First-principles data

1. MnFe3 (space group Imm2): r²SCAN unscreened plasma energy of free electrons 6.14 eV, least unscreened plasma energy over polarisations 5.85 eV, lowest plasmon 15.12 eV, plasmonic quality −ε1/ε2 at 633 nm 0.06, sunlight absorbed by an opaque piece 38 %, daylight through a 10 nm film 25 %
2. YK$_3$As$_2$O$_6$ (space group No. 164): r²SCAN mean Bader basin volume (K) 19.2 Å³, mean Bader basin volume (Y) 12.3 Å³, mean Bader basin volume (As) 21.1 Å³, mean Bader basin volume (O) 15.9 Å³
3. RaTi(BO3)2 (space group R-3m): r²SCAN electrons per atom (filled shells, Ti 3d) 1.9, band centre from the valence band top (filled shells, Ti 3d) -4.17 eV, electrons per atom (filled shells, B 2p) 1.0, band centre from the valence band top (filled shells, B 2p) -4.90 eV, electrons per atom (filled shells, O 2p) 5.0, band centre from the valence band top (filled shells, O 2p) -3.20 eV
4. Ga$_3$Ru$_2$Ni (space group No. 123): r²SCAN formation energy -0.36 eV/atom
5. Ca$_2$Br$_3$Cl (space group No. 12): r2SCAN + spin-orbit coupling r2SCAN gap with the coupling 4.98 eV
6. Sn$_2$In$_2$Ba (space group No. 139): r²SCAN calculated band gap with spin-orbit coupling 0.00 eV
7. VIn$_2$O$_5$ (space group No. 33): r2SCAN+U bulk over shear modulus 2.26, longitudinal sound speed 6.78 km/s, transverse sound speed 3.57 km/s, mean sound speed 4.00 km/s, Debye temperature 524 K, minimum lattice thermal conductivity 1.5 W/(m K)
8. CICl$_2$F$_3$ (space group No. 64): HSE calculated band gap 3.31 eV
9. Ag$_2$BaF$_8$ (space group No. 82): r2SCAN + spin-orbit coupling valence spin splitting 31 meV, valence spin splitting coefficient α 0.12 eV Å, conduction spin splitting 3 meV
10. InCoLa$_3$ (space group No. 167): r²SCAN states at the Fermi level 0.84 per eV per atom
11. Mg4Pd7Si6 (space group Im-3m): r²SCAN nearest neighbours (Pd–Si) 2.48 Å, nearest neighbours (Mg–Pd) 2.85 Å
12. Zn$_5$NiSc (space group No. 123): r²SCAN interband ε2 (0.5 eV) 58, interband ε2 (0.75 eV) 55, interband ε2 (1 eV) 43, interband ε2 (1.25 eV) 29, interband ε2 (1.5 eV) 19, interband ε2 (2 eV) 16
13. Ga$_4$Au$_5$Pd (space group No. 12): r²SCAN plasma frequency 5.74 eV, rms Fermi velocity 7.89 ×10⁵ m/s, resistivity times mean free path 12.8 ×10⁻¹⁶ Ω m², lowest plasma frequency 5.14 eV, highest plasma frequency 6.16 eV, resistivity times mean free path along best axis 11.5 ×10⁻¹⁶ Ω m²
14. AlCu$_5$Y$_6$ (space group No. 65): r²SCAN permittivity at 633 nm (ε1) -1.7, permittivity at 633 nm (ε2) 10
15. CsLaFeZr6Cl18 (space group P-31c, no. 163): HSE calculated band gap 2.47 eV
16. La4GaSbO (space group Cmcm): r2SCAN+rVV10 site moments (Ga) -0.06 μB